Within r²SCAN, FeCr3B2 (space group No. 42) (remark: metallic, and in good metals electrons carry most of the heat) is found to have a Pugh's ratio B/G of 1.31, a longitudinal sound velocity of 8.45 km s⁻¹, a sound velocity v_T (shear mode) of 5.20 km s⁻¹, a mean sound speed of 5.73 km s⁻¹, a T_D of 815 K and a minimum lattice thermal conductivity of 2.4 W/m-K. Within r²SCAN, ScMg6S8 (space group No. 225) is found to have an imaginary part of the interband dielectric function at 3 eV of 0.04 and an imaginary part of the interband dielectric function at 5 eV of 3.7. Within r2SCAN+SOC, SnCdNaKS4 (space group No. 82) is found to have a valence-band spin splitting Δ_v of 0.00 meV and a spin splitting Δ_CB of 0.00 meV. NaAgF6 (space group R-3) was studied in r²SCAN, where its energy separation ΔE to the next valence band equals 0.02 eV. Within r²SCAN, AlY2F9 (space group No. 164) is found to have a Pugh's ratio B/G of 2.42, a longitudinal sound velocity of 6.82 km s⁻¹, a sound velocity v_T (shear mode) of 3.52 km s⁻¹, a mean sound speed of 3.94 km s⁻¹, a T_D of 455 K and a minimum lattice thermal conductivity of 1.2 W/m-K. La3CoSiS7 (space group P63) was studied in r²SCAN, where its hole mass parallel to the c-axis equals 1.4 m_0. Within r²SCAN, Mn2La3N5 (space group No. 71) is found to have an average Bader charge of La of 1.84 e, an average Bader charge of Mn of 1.26 e and an average Bader charge of N of -1.61 e. Within r²SCAN, Al4Mg3Ge2 (space group No. 189) is found to have a modulus of rigidity of 23.4 GPa, a modulus of elasticity of 63.2 GPa, a lateral contraction ratio ν of 0.35, a calculated density of 3.26 g cm⁻³, a bulk modulus (K) of 69.7 GPa and a universal anisotropic index of 0.32. Pb2Mg2RbCs3 (space group No. 6) was studied in r²SCAN, where its V/N equals 47.9 Å³ per atom. Within r²SCAN, Eu2O2Te (space group No. 139) is found to have a Eu spin moment magnitude (with SOC) of 6.09 μB, a Te spin moment magnitude (with SOC) of 0.13 μB and a total m_s (with SOC) of 12.32 μB per formula unit. LiCmCl4 (space group No. 88) was studied in r²SCAN, where its formation enthalpy equals -2.39 eV atom⁻¹. Within r²SCAN, Mg6RhIn2 (space group P-62m) is found to have an unscreened intraband plasma energy of 5.08 eV, a minimum unscreened ħω_p over polarizations of 4.90 eV, a lowest bulk plasmon energy of 11.66 eV, a −ε′/ε″ (633 nm) of 0.76, a total solar absorptance of an opaque surface of 27 % and a VLT (10 nm film) of 18 %.